First-principles data

ωB97M-V//ωB97X-D3(BJ) gives the gas-phase dissociation SiEtCl3⁺ → SiEtCl2⁺ + Cl (remark: not checked against measurements) a D(0 K) of 1.78 eV.

ωB97M-V//ωB97X-D3(BJ) gives the unimolecular decomposition IrH2F2⁻ → H⁻ + IrHF2 in vacuum (remark: not checked against measurements) a D(0 K) of 4.13 eV.

ωB97M-V//ωB97X-D3(BJ) gives the gas-phase dissociation GeHMeCl⁺ → GeMeCl⁺ + H (remark: not checked against measurements) a D(0 K) of 3.18 eV.

ωB97M-V//ωB97X-D3(BJ) predicts that the gas-phase dissociation RuH2F2⁻ → RuH2F + F⁻ (remark: not checked against measurements; a species has a lower, rearranged form) has a D(0 K) of 3.48 eV.

ωB97M-V//ωB97X-D3(BJ) predicts that the gas-phase dissociation IrCp(CO)⁻ → IrCp⁻ + CO (remark: not checked against measurements) has a D(0 K) of 3.20 eV.

ωB97M-V//ωB97X-D3(BJ) predicts that cleavage of free InClI2⁺ into InI2 and Cl with the charge retained on the Cl fragment (remark: not checked against measurements) has a D(0 K) of 7.09 eV.

ωB97M-V//ωB97X-D3(BJ) predicts that the gas-phase dissociation NiCl2(OH2)⁻ (in loosely held pieces) → NiCl(OH2)⁻ (as loosely held pieces) + Cl (remark: not checked against measurements; a ground state's spin is unsure) has a D(0 K) of 5.31 eV.

ωB97M-V//ωB97X-D3(BJ) predicts that the gas-phase dissociation EtC≡CEt⁺ → CH3CH2CCCH2CH2⁺ (rearranged) + H (parent molecule: 3-hexyne) (remark: not checked against measurements) has a D(0 K) of 1.81 eV.

ωB97M-V//ωB97X-D3(BJ) gives the gas-phase dissociation HfCpMe3⁺ → HfCpMe2⁺ + CH3 (remark: not checked against measurements) a D(0 K) of 0.95 eV.

ωB97M-V//ωB97X-D3(BJ) predicts that the gas-phase dissociation NHMe⁺ (rearranged) → CH2=NH + H⁺ (parent molecule: methylaminyl radical) (remark: not checked against measurements) has a D(0 K) of 8.83 eV.

ωB97M-V//ωB97X-D3(BJ) gives the gas-phase dissociation In(SH)2⁻ → In(SH) + SH⁻ (remark: not checked against measurements) a D(0 K) of 1.77 eV.

ωB97M-V//ωB97X-D3(BJ) predicts that the gas-phase dissociation SiI(OMe)3⁺ → Si(OMe)3⁺ + I (remark: not checked against measurements) has a D(0 K) of 0.66 eV.

ωB97M-V//ωB97X-D3(BJ) gives the gas-phase dissociation GaMe2Ph⁺ → GaMePh⁺ + CH3 (remark: not checked against measurements) a D(0 K) of 0.59 eV.

ωB97M-V//ωB97X-D3(BJ) gives the gas-phase dissociation BMe(OtBu)⁺ → BMe + OtBu⁺ (rearranged) (remark: not checked against measurements) a D(0 K) of 5.33 eV.

ωB97M-V//ωB97X-D3(BJ) gives the gas-phase dissociation TiMeCl⁻ → TiCl⁻ + CH3 (remark: not checked against measurements; a ground state's spin is unsure) a D(0 K) of 2.56 eV.

ωB97M-V//ωB97X-D3(BJ) gives the gas-phase dissociation Hf(EtCp)(NMe2)2⁻ → Hf(EtCp)(NMe2) + NMe2⁻ (remark: not checked against measurements; spin-contaminated; more diffuse functions might bind the anion more) a D(0 K) of 3.47 eV.